* natisite-type Na₂TiGeO₅: r2SCAN+D3(BJ) calculated widest DOS gap near the Fermi level EF 3.893 eV, calculated E_gap (HOMO-LUMO) 3.893 eV
* BaCaGe (Pnma, no. 62), substitutional Na on the Ca site (Na(Ca)), substitution level 1/8: r²SCAN substitution energy 1.17 eV
* In₆Se₇S (R3̄m, no. 166), middle dopant pair: HSE06+D3(BJ) (remark: doubtful: it includes the strain energy of another functional's geometry) pair interaction energy (negative = attractive) -0.008 eV
* Zr2NiZn3, (10-10) film, about 9 Å thick (on the ordered crystal's own axes): BEEF-vdW average DOS within approximately ±0.2 eV of the Fermi level 0.835 states/eV per atom, spin polarization near the Fermi level 5.83 %, maximum local spin moment 0.444 μ_B
* TmAl₃ (Pm3̄m, no. 221): GGA-PBEsol average DOS within approximately ±0.2 eV of the Fermi level 2.610 states/eV per atom, ⟨vF⟩ 0.980 10⁵ m/s, spin polarization near the Fermi level -87.90 %, maximum local spin moment 1.335 μ_B
* Cd₂Si₂SbPAs₂ (C2, no. 5): HSE volume per atom 24.6 Å^3/atom
* Ti (P6/mmm), Sr substituting for Ti (11-fold site), 1 in 36: r²SCAN average DOS within approximately ±0.4 eV of the Fermi level 1.073 states/eV per atom
* TaRuPt₂ (P4/mmm, no. 123), neutral Ta-site vacancy (V(Ta)), simulation box of 32 atoms: r²SCAN average DOS within approximately ±0.4 eV of the Fermi level 0.623 states/eV per atom
* Na4Cd4As3P (P-43m): LC-ωPBE calculated bandgap 4.69 eV
* ScAl₂B₆ (P6/mmm, no. 191): HSE12s average DOS within approximately ±0.4 eV of the Fermi level 0.137 states/eV per atom
* Sn₄SeTe₃ (P2/c, no. 13), substitutional Sb on the Se site (Sb(Se)), substitution level 1/4: LAK (remark: doubtful: it includes the strain energy of another functional's geometry) substitution energy 0.05 eV
* In5NAs3Sb (R3m), Se substituting for Sb, 1 in 4: r²SCAN a-axis lattice constant 4.220 Å, lattice parameter c 52.19 Å, ⟨d⟩ from the doped site to its 4 NNs 2.736 Å, per-atom volume change ΔV/V0 -0.514 %
* Sr₂CaPd₄In₃ (P4̄m2, no. 115), neutral Pd-site vacancy (V(Pd)) (site 2 of 3), 30-atom supercell, elemental reference states: r²SCAN defect formation enthalpy ΔHf 1.02 eV
* Ta₅Ru₆Cu(001) surface (Immm, no. 71), 6.6 Å thick layer: r²SCAN average DOS within approximately ±0.2 eV of the Fermi level 0.867 states/eV per atom
* La₂Ru₂Ga₂C (C2/m, no. 12): GGA-PBEsol average DOS within approximately ±0.2 eV of the Fermi level 0.576 states/eV per atom, Voigt–Reuss–Hill shear modulus 38.02 GPa, Young's modulus (Voigt–Reuss–Hill average) 99.72 GPa, Poisson's ratio (Hill) 0.312, polycrystalline longitudinal elastic wave velocity vl 4.212 km s⁻¹, vt (polycrystal) 2.204 km s⁻¹
* Cu2ZnSiS3Se (Ama2): vdW-DF3-opt1 (remark: doubtful: it includes the strain energy of another functional's geometry) enthalpy of formation -0.58 eV per atom
* Cd₃O₂Cl₂(001) surface (P2₁/c, no. 14), 14.9 Å thick layer: r²SCAN surface energy γ 0.71 J/m2
* Au₄SnSiSb₂ (Imma, no. 74): PET-OMAD-S (machine-learned potential) largest normal-mode wavenumber at the simulation cell's Brillouin-zone center 250.9 cm⁻¹
* Mo₂V₂S₃Te₅ (P3m1, no. 156), neutral vanadium-on-Te antisite defect (site 5 of 5), simulation box of 36 atoms: rVV10 average outward breathing displacement of the defect's nearest neighbours 0.104 Å, maximum change in position of a host atom 0.420 Å
* Gd₂OS₂(010) surface (P2₁/c, no. 14), 10.4 Å thick layer: GGA-PBEsol IP 5.61 eV
* SrTa2O6 (P-31m): TM (remark: doubtful: it includes the strain energy of another functional's geometry) enthalpy of formation -3.03 eV per atom
* YAu2Al4Si (P4/nmm), Pt substituting for Au (5-fold site), 1 in 8: GGA-PBEsol substitution energy -1.33 eV
* TiSnPtSe₆ (P312, no. 149), 2D sheet, 4 monolayers: r2SCAN+rVV10 directional harmonic mean hole mass ⟨1/mh*⟩⁻¹ 0.328 m_0
* CaLa₃Te₄ (Cmmm, no. 65), neutral Ca-site vacancy (V(Ca)), simulation box of 32 atoms: r²SCAN average outward breathing displacement of the defect's nearest neighbours 0.023 Å, maximum change in position of a host atom 0.056 Å
* CoPt4 (I4/m), (110) surface, 4.3 Å film: PET-OMat-S (machine-learned potential) surface energy γ 2.24 J/m2
* Ti3Cu2Ga (P4/mmm), (110) surface, 7.9 Å film: DFT-LDA calculated bandgap 0.00 eV
* ScNi2Zn10 (P-1), neutral Zn vacancy (site 5 of 6), 26-atom cell, from the pure elements: r²SCAN defect formation enthalpy ΔHf 1.15 eV
* TiGeO4 (Pmmm), N substituting for O (next to 3 Ge), 6.25% N: GGA-PBEsol net spin magnetization integrated over the cell 1 μ_B, maximum local spin moment 0.670 μ_B
* CeNi₂Si₂ (I4/mmm, no. 139), neutral Ce-site vacancy (V(Ce)), simulation box of 25 atoms: r²SCAN average DOS within approximately ±0.4 eV of the Fermi level 1.440 states/eV per atom
* K₃NiO₂ (P4₁2₁2, no. 92), neutral native Ni interstitial (Niᵢ), simulation box of 24 atoms: HSE (remark: doubtful) calculated widest DOS gap near the Fermi level EF 1.682 eV
* KNaAu₂Se₂ (Amm2, no. 38), neutral Se-on-Au antisite defect (Se(Au)), simulation box of 24 atoms: HSE (remark: doubtful) net spin magnetization integrated over the cell 0.250 μ_B, maximum local spin moment 0.070 μ_B
* Au₅Ag₂Al (Pbam, no. 55): GGA-PBEsol volume per atom 16.7 Å^3/atom